DFT results

r²SCAN+rVV10 gives (001)-oriented polar orthorhombic Hf$_{0.5}$Zr$_{0.5}$O$_2$ (space group Pca2_1) between short-circuited nitrogen-terminated VN(111) electrodes (8 cation planes thick, ordered alloy, rock-salt VN strained to fit the film, abrupt single-domain model, polarization counted from cubic fluorite, at the interface that the polarization points away from) (remark: not checked against measurements; an electrode reconstructed) a 2D density of Zr(film)···V(electrode) close contacts of 5.0 per nm², a length of the shortest contact between zirconium in the film and vanadium in the electrode of 2.93 Å, an average length of interfacial contacts between Zr atoms of the film and V atoms of the electrode of 3.47 Å, a 2D density of Hf(film)···V(electrode) close contacts of 3.8 per nm², a length of the shortest contact between hafnium in the film and vanadium in the electrode of 3.51 Å and an average length of interfacial contacts between Hf atoms of the film and V atoms of the electrode of 3.65 Å.

r²SCAN+rVV10 gives (001)-oriented polar orthorhombic ZrO$_2$ (space group Pca2_1) between short-circuited nitrogen-terminated VN(111) electrodes (8 cation planes thick, rock-salt VN strained to fit the film, abrupt single-domain model, polarization counted from cubic fluorite, at the interface that the polarization points toward) (remark: not checked against measurements; the electrode is strained by up to 5.0%; an electrode reconstructed; the film reconstructed here) a 2D density of Zr(film)···V(electrode) close contacts of 26.3 per nm², a length of the shortest contact between zirconium in the film and vanadium in the electrode of 2.99 Å and an average length of interfacial contacts between Zr atoms of the film and V atoms of the electrode of 3.37 Å.